DFT results

Task: estimate the rev-vdW-DF2 result for an ordered monolayer of the silanetriol C6H8O3Si (O-H* + R-Si(OH)3 → O-Si(OH)2R* + H2O, R = phenyl) on hydroxylated α-cristobalite SiO2(101) with 4.9 OH/nm² as single silanols (4.9 molecules/nm², 2 per cell) (remark: this kind of calculation missed its lab check; the silanes aren't cross-linked; includes a rearrangement of the surface).
Answer: monolayer thickness (from the uncoated surface's top atom to the molecules', not counting H) 5.7 Å

Task: estimate the rev-vdW-DF2 result for an ordered monolayer of the phosphonic acid C12H11O3P (R-PO(OH)2 → RPO3H* + H*, R = biphenyl-4-yl, H* on a surface anion) on adsorbate-free anatase TiO2(101) (5.17 molecules/nm², 2 per cell) (remark: this kind of calculation missed its lab check; not every molecule is bonded to the surface; protons moved, so the layer isn't quite the equation's product).
Answer: monolayer thickness (from the uncoated surface's top atom to the molecules', not counting H) 11.5 Å

Task: estimate the rev-vdW-DF2 result for an ordered monolayer of the carboxylic acid C7H5F9O2 (R-COOH → RCOO* + ½ H2, R = 1H,1H,2H,2H-perfluorohexyl) on bare Cu(111) (3.64 molecules per nm², 2 per cell) (remark: this kind of calculation missed its lab check).
Answer: monolayer thickness (from the uncoated surface's top atom to the molecules', not counting H) 10.5 Å

Q: What does rev-vdW-DF2 give for an ordered monolayer of the sulfonic acid C8H18O3S (R-SO3H → RSO3* + ½ H2, R = octyl) on clean Ru(0001) (3.17 molecules/nm², 1 per cell) (remark: this kind of calculation missed its lab check)?
A: The monolayer thickness (from the uncoated surface's top atom to the molecules', not counting H) is 9.5 Å.

Q: What does rev-vdW-DF2 give for an ordered monolayer of the carboxylic acid C7H6O2 (R-COOH → RCOO* + ½ H2, R = phenyl) on clean W(110) (4.04 molecules/nm², 2 per cell) (remark: this kind of calculation missed its lab check)?
A: The monolayer thickness (from the uncoated surface's top atom to the molecules', not counting H) is 7.0 Å.

Q: What does rev-vdW-DF2 give for an ordered monolayer of the thiol C11H24S (R-SH → RS* + ½ H2, R = undecyl) on clean Co(0001) (4.76 molecules/nm², 1 per cell) (remark: this kind of calculation missed its lab check)?
A: The monolayer thickness (from the uncoated surface's top atom to the molecules', not counting H) is 13.5 Å.

Q: What does rev-vdW-DF2 give for an ordered monolayer of the silanetriol C11H26O3Si (O-H* + R-Si(OH)3 → O-Si(OH)2R* + H2O, R = undecyl) on hydroxyl-covered (0001) plane of α-phase Al2O3 with 15.3 × 10¹⁴ bridging OH groups per cm² (3.41 molecules/nm², 2 per cell) (remark: this kind of calculation missed its lab check; the silanes aren't cross-linked)?
A: The monolayer thickness (from the uncoated surface's top atom to the molecules', not counting H) is 11.2 Å.

Q: What does rev-vdW-DF2 give for an ordered monolayer of the thiol C11H25NS (R-SH → RS* + H*, R = 11-aminoundecyl, H* on a surface anion) on bare monoclinic HfO2(-111) (4.58 molecules per nm², 2 per cell) (remark: this kind of calculation missed its lab check; protons moved, so the layer isn't quite the equation's product)?
A: The monolayer thickness (from the uncoated surface's top atom to the molecules', not counting H) is 13.1 Å.

Task: estimate the rev-vdW-DF2 result for an ordered monolayer of the phosphonic acid C12H11O3P (R-PO(OH)2 → RPO3H* + H*, R = biphenyl-4-yl, H* on a surface anion) on bare monoclinic WO3(001) substrate (1.84 molecules/nm², 1 per cell) (remark: this kind of calculation missed its lab check; protons moved, so the layer isn't quite the equation's product).
Answer: monolayer thickness (from the uncoated surface's top atom to the molecules', not counting H) 4.8 Å

Task: estimate the rev-vdW-DF2 result for an ordered monolayer of the thiol C8H18S (R-SH → RS* + ½ H2, R = octyl) on clean Mo(110) (4.09 molecules/nm², 2 per cell) (remark: this kind of calculation missed its lab check).
Answer: monolayer thickness (from the uncoated surface's top atom to the molecules', not counting H) 9.5 Å

Q: What does rev-vdW-DF2 give for an ordered monolayer of the phosphonic acid C18H39O3P (R-PO(OH)2 → RPO3* + H2, R = octadecyl) on clean (100) facet of TiN (4.48 molecules/nm², 2 per cell) (remark: this kind of calculation missed its lab check; includes a rearrangement of the surface)?
A: The monolayer thickness (from the uncoated surface's top atom to the molecules', not counting H) is 21.3 Å.

Q: What does rev-vdW-DF2 give for an ordered monolayer of the carboxylic acid C19H38O2 (R-COOH → RCOO* + ½ H2, R = octadecyl) on clean Ir(111) (4.49 molecules/nm², 2 per cell) (remark: this kind of calculation missed its lab check)?
A: The monolayer thickness (from the uncoated surface's top atom to the molecules', not counting H) is 20.8 Å.

Q: What does rev-vdW-DF2 give for an ordered monolayer of the thiol C8H18S (R-SH → RS* + ½ H2, R = octyl) on clean Au(111) (3.92 molecules/nm², 2 per cell) (remark: this kind of calculation missed its lab check; without the metal adatoms that real thiolates bind; without the herringbone reconstruction)?
A: The monolayer thickness (from the uncoated surface's top atom to the molecules', not counting H) is 9.4 Å.

Q: What does rev-vdW-DF2 give for an ordered monolayer of the phosphonic acid C11H25O3P (R-PO(OH)2 → RPO3H* + H*, R = undecyl, H* on a surface anion) on clean (111) facet of Cu2O (3.23 molecules/nm², 1 per cell) (remark: this kind of calculation missed its lab check; a non-stoichiometric surface may be more stable; includes a rearrangement of the surface)?
A: The monolayer thickness (from the uncoated surface's top atom to the molecules', not counting H) is 11.7 Å.

Task: estimate the rev-vdW-DF2 result for an ordered monolayer of the phosphonic acid C2H7O3P (R-PO(OH)2 → RPO3H* + H*, R = ethyl, H* on a surface anion) on bare monoclinic ZrO2(-111) (2.25 molecules per nm², 1 per cell) (remark: this kind of calculation missed its lab check; protons moved, so the layer isn't quite the equation's product).
Answer: monolayer thickness (from the uncoated surface's top atom to the molecules', not counting H) 4.0 Å

Q: What does rev-vdW-DF2 give for an ordered monolayer of the thiol C8H18S (R-SH → RS* + H*, R = octyl, H* on a surface anion) on bare rutile SnO2(110) (3.11 molecules/nm², 2 per cell) (remark: this kind of calculation missed its lab check; sensitive to the slab's thickness)?
A: The monolayer thickness (from the uncoated surface's top atom to the molecules', not counting H) is 6.7 Å.

Task: estimate the rev-vdW-DF2 result for an ordered monolayer of the thiol C18H38S (R-SH → RS* + ½ H2, R = octadecyl) on clean Ag(111) (4.63 molecules/nm², 1 per cell) (remark: this kind of calculation missed its lab check; without the metal adatoms that real thiolates bind).
Answer: monolayer thickness (from the uncoated surface's top atom to the molecules', not counting H) 20.5 Å

Task: estimate the rev-vdW-DF2 result for an ordered monolayer of the aminosilane C22H49NSi (O-H* + R-SiMe2(NMe2) → O-SiMe2R* + HNMe2, R = octadecyl) on OH/NH-terminated β-Si3N4(0001) (6.0 and 6.0 nm⁻², respectively) (2 molecules/nm², 1 per cell) (remark: this kind of calculation missed its lab check).
Answer: monolayer thickness (from the uncoated surface's top atom to the molecules', not counting H) 10.8 Å

Q: What does rev-vdW-DF2 give for an ordered monolayer of the alkyne C20H38 (Si-H* + R-C≡CH → Si-CH=CHR*, R = octadecyl) on hydrogen-terminated silicon (111) surface with a single hydrogen atom on every outermost silicon atom (3.91 molecules/nm², 2 per cell) (remark: this kind of calculation missed its lab check)?
A: The monolayer thickness (from the uncoated surface's top atom to the molecules', not counting H) is 18.4 Å.